Simulation summary

Task: estimate the PET-OMat-S (machine-learned potential) result for a neutral N-site vacancy (V(N)) (next to 3 Nb and 3 Zr) in ZrTiNb2N4 (space group #156) (32-atom cell, from the pure elements).
Answer: formation energy E_f 2.82 eV

Task: estimate the DFT (PBEsol) result for the (100) surface of Li2EuGeS4 (space group #121) (13.0 Å film).
Answer: conduction band minimum below the vacuum level 4.32 eV

Task: estimate the HSE06 hybrid DFT result for the (110) surface of NbIr5Ga4 (space group P4/mmm) (4.2 Å film).
Answer: density of states within about 0.2 eV of the Fermi energy 0.442 states/eV per atom

Task: estimate the r2SCAN meta-GGA result for a neutral Mo vacancy (site 4 of 4) in TiNbMo6 (space group Amm2) (32-atom cell).
Answer: density of states within about 0.4 eV of the Fermi energy 0.704 states/eV per atom